DFT results

| formula | system | functional | remark | result |
|---|---|---|---|---|
| adsorbed CH3N on Ni–Si-terminated NiSi(010) (lattice constants ordered b < a < c) | - | rev-vdW-DF2 | this method missed its lab check | ΔE_form with CH4, NH3 and H2 gases as the energy reference -0.03 eV |
| amorphous InGaZnO4 with 6.9 OH per nm² | Cl atom (in Cl2Ga; bonded to Ga; one of 2 alike) of reacted GaCl3 (split into Cl2Ga (on O) and Cl (on Zn)), coverage 0.86 per nm² | HSE06 ΔSCF on r2SCAN+rVV10 geometries | its lab check passed, but had no case like this; one small patch, and a learned potential made the glass; the surface is metastable, as it has a lower form; other products may be lower | Cl 2p3/2 XPS peak position on a binding-energy scale zeroed at the adsorbate-free surface's vacuum level and calibrated with one measured line 204.15 eV |
| clean (0001) surface of ruthenium | 1,2-ethanedithiol adsorbed, 1.01 nm² of surface per supercell | transition-state theory on optB88-vdW//r2SCAN+rVV10 | not checked against measurements | activation energy of non-dissociative desorption at 250 °C (Arrhenius) 2.29 eV; log10[k_des,mol (s⁻¹)] at 150 °C -8.1; log10[k_des,mol (s⁻¹)] at 250 °C -2.9; log10[k_des,mol (s⁻¹)] at 350 °C 0.7; log10[k_des,mol (s⁻¹)] at 450 °C 3.2 |
| amorphous InGaO_x (In/Ga = 1/2) | O atom (bonded to 2 In and 2 Ga; 3.73 Å from the defect) at interstitial H (charge +1; as a hydroxyl; nearest metals Ga at 2.4 Å, Ga at 2.4 Å, Ga at 2.7 Å, Ga at 2.8 Å and Ga at 3.0 Å) | r2SCAN meta-GGA | not checked against measurements; a learned potential made the glass; includes a lasting rearrangement of the glass; without the cell's charged background, about 0.2 eV higher per unit of positive charge; with the core hole its sign may differ | initial-state chemical shift of the O 1s binding energy from its mean in the defect-free film -0.08 eV; O 1s binding energy shift in the initial-state approximation, relative to the same atom without the defect -0.06 eV |
| ferroelectric o-phase (Pca21) Hf0.5Zr0.5O2 (111) layer between two grounded Ru (0001) contacts | 6 cation layers, ordered alloy, hcp Ru strained to match the film, abrupt interfaces, single domain, P referenced to cubic fluorite, 1/2 extra H per outermost cation at the top interface, P pointing toward that interface | TASK on r2SCAN+rVV10 geometries | not checked against measurements | ΔΦBn (top interface, vs. stoichiometric interface) -0.09 eV |
| pristine molybdenum (110) substrate | F atom (in C4F4; bonded to C; one of 2 alike) of reacted hexafluorobutadiene (split into C4F4 (on Mo) and 2 × F (on Mo)), adsorbed at a surface density of 0.89 × 10¹⁴ per cm² | r2SCAN ΔSCF on r2SCAN+rVV10 geometries | not checked against measurements; other products may be lower | F 1s CLS w.r.t. C-bound F in C4F6(g) (heavy-neighbour distance 1.31 Å, adsorbate-free surface WF added) -4.10 eV; initial-state part of the F 1s shift (relative to F bonded to C in gaseous C4F6, 1.31 Å from its heavy neighbour, after adding the adsorbate-free surface's work function) -1.46 eV; final-state (screening) part of the F 1s shift (relative to F bonded to C in gaseous C4F6, 1.31 Å from its heavy neighbour, after adding the adsorbate-free surface's work function) -2.64 eV |
| wurtzite GaN with 33.3% Ca and 16.7% Nb on the cation sublattice | zero stress, one Ga24Ca16Nb8N48 special quasirandom structure (SQS), single-domain | HSE06 hybrid DFT | not checked against measurements | elastic stiffness C11 154 GPa; elastic stiffness C12 76 GPa; elastic stiffness C13 71 GPa; elastic stiffness C33 98 GPa; elastic stiffness C44 43 GPa |
| gaseous Ru(C2Me2)(CO)3 | name: (2-butyne)tricarbonylruthenium | r2SCAN-D4//ωB97X-D3(BJ) | not checked against measurements | vertical ionisation energy (VIE) 8.47 eV; AIE 7.58 eV; vertical electron affinity (VEA) 0.80 eV; adiabatic electron affinity 1.39 eV; negative-ion vertical detachment energy 1.72 eV |
| an O vacancy near the interface of Hf0.5Zr0.5O2/SiO2 on Si(001) | 1.8 Å into the amorphous Hf0.5Zr0.5O2 from interface 3, the second interface of SiO2 with Hf0.5Zr0.5O2, at a site bonded to 1 Hf + 1 Si | HISS | one site in one model; a metastable level in HSE06; not converged with the cell's size; a lower structure may be missing; the same calculation in HSE06 missed its lab check | E(+2/+1) − EV, with EV of Si 0.82 eV |
| the reaction Ti(N(CH3)2)2Cl* + Al(CH3)3Cl* → Ti(N(CH3)2)2(CH3)Cl* + Al(CH3)2Cl* on Al-terminated Al3Ti(110) | - | r2SCAN+rVV10//rev-vdW-DF2 | the same calculation in rev-vdW-DF2 missed its lab check; may include the slab's own magnetism | activation energy Ea (reference: reactants adsorbed separately) 1.24 eV |
| beta-Ga2O3 | Li-on-Ga substitution, 4-fold O-coordinated Ga site, mean distance 1.84 Å, total magnetic moment 2 μB for q = 0 and 1 μB for q = -1 | DD-r2SCAN | such values missed their lab check | Franck–Condon shift dFC in charge state 0, from the geometry of charge state -1 1.29 eV; Huang–Rhys S of the final charge state 0 after a vertical transition at the geometry of charge state -1 30; effective vibrational quantum ħΩ at charge 0 along the generalized coordinate Q between charge states 0 and -1 37 meV; Franck–Condon shift dFC in charge state -1, from the geometry of charge state 0 1.42 eV; Huang–Rhys S of the final charge state -1 after a vertical transition at the geometry of charge state 0 30; effective vibrational quantum ħΩ at charge -1 along the generalized coordinate Q between charge states 0 and -1 43 meV |
| hexagonal BN | Mo-on-B substitution | r2SCAN+rVV10 | - | shortest Mo–N bond length, q = +2 1.85 Å; off-center displacement of Mo (charge state +2) 1.10 Å; shortest Mo–N bond length, q = +1 1.90 Å; off-center displacement of Mo (charge state +1) 1.21 Å; shortest Mo–N bond length, q = -1 1.96 Å; off-center displacement of Mo (charge state -1) 1.45 Å |
| In-Ga-Zn oxide (amorphous, 1:1:2 metal atomic ratio) | Zn atom (neighbours O at 1.87, 1.91 and 1.99 Å; H at 1.74 Å; nearest metal Ga at 2.98 Å; 1.74 Å from the defect) at an O vacancy holding two H (charge +2; as one H on metal and a hydroxyl; the missing O was bonded to 2 In and 2 Zn; nearest metals Zn at 1.8 Å, In at 2.1 Å, In at 2.4 Å, Zn at 3.0 Å and Ga at 3.4 Å) | r2SCAN meta-GGA | not checked against measurements; a learned potential made the glass; without the cell's charged background, about 0.2 eV higher per unit of positive charge; with the core hole its sign may differ | initial-state chemical shift of the Zn 1s binding energy from its mean in the defect-free film 0.44 eV; Zn 1s binding energy shift in the initial-state approximation, relative to the same atom without the defect 1.04 eV |
| cassiterite (SnO2) | Cl at an interstitial site, in the lowest-energy configuration along its migration path | DFT (PBEsol) | a rival form or path lies close; not checked against measurements | lowest principal value of the defect elastic dipole, q = +1, Fermi energy at the valence-band maximum (expansion positive) 9.5 eV; middle principal elastic dipole moment at charge +1, Fermi level at VBM (sign convention: positive expands the crystal) 22.8 eV; maximum principal elastic dipole, charge +1, EF − E_VBM = 0 (positive for expansion) 29.8 eV |
| gaseous Ru(CO)4(N2)⁻ | doublet, in loosely held pieces, anion of: tetracarbonyl(dinitrogen)ruthenium | ωB97X-D3(BJ) | - | shortest ruthenium–carbon distance 1.857 Å |
| Si(100)-(2×1) with one OH and one H coadsorbed on each dimer in a non-alternating arrangement along the row | O atom (in CH4O2S, which has no bond to the surface; bonded to S) of reacted MeSO3H (split into CH4O2S (with no bond to the surface) and O (on Si)), adsorbed at a surface density of 0.85 × 10¹⁴ per cm² | HSE06 ΔSCF on r2SCAN+rVV10 geometries | its lab check passed, but had no case like this; other products may be lower | O 1s XPS peak position on a binding-energy scale zeroed at the adsorbate-free surface's vacuum level and calibrated with one measured line 535.33 eV |